First-principles data

cubic Cr3RhN (Pm-3m), compare: mixture by BEEF-vdW against the same mixture relaxed again => energy in BEEF-vdW above the mixture of its competing phases -30 meV per atom
rhombohedral Ga2Hf5N3 (R-3m), compare: mixture by BEEF-vdW against the same mixture relaxed again => energy in BEEF-vdW above the mixture of its competing phases 14 meV per atom
tetragonal ZnBeSi2N4 (I-4), compare: mixture by BEEF-vdW against the same mixture relaxed again => energy in BEEF-vdW above the mixture of its competing phases 53 meV per atom
tetragonal InSb2Se (P4/mmm), compare: mixture by BEEF-vdW against the same mixture relaxed again (remark: relaxed again to a volume 8% larger than its try's) => energy in BEEF-vdW above the mixture of its competing phases 127 meV per atom
MoAl4 (Cm), compare: mixture by BEEF-vdW against the same mixture relaxed again => energy in BEEF-vdW above the mixture of its competing phases 34 meV per atom
hexagonal AlHf4N3 (P63/mmc), compare: mixture by BEEF-vdW against the same mixture relaxed again => energy in BEEF-vdW above the mixture of its competing phases 11 meV per atom
tetragonal Y2MgGa2 (P4/mbm), compare: mixture by BEEF-vdW against the same mixture relaxed again => energy in BEEF-vdW above the mixture of its competing phases 8 meV per atom
rhombohedral BiInTe2 (R-3m), compare: mixture by BEEF-vdW against the same mixture relaxed again (remark: relaxed again to a volume 10% larger than its try's) => energy in BEEF-vdW above the mixture of its competing phases -3 meV per atom